crystal  symmetry  functional  volume [A^3/atom]
CdAu₂I₄  I4̄2m, #121  PET-OMat-S (machine-learned potential)  39
Zr₂B  R3m, #160  r2SCAN+SOC  17
AlCr₂B₂ MAB phase  -  DFT-r2SCAN  9
PbMg2ZnSe4  Pm  DFT-HSE06  28
AuPt₄  R3̄m, #166  DFT (LDA)  15
HgTl2PbBr4  C2/m  DFT-PBEsol  32
WZnF₆  R3̄, #148  r2SCAN+rVV10  12
GaAgTe₂O₈  C2/m, #12  DFT-PBEsol  15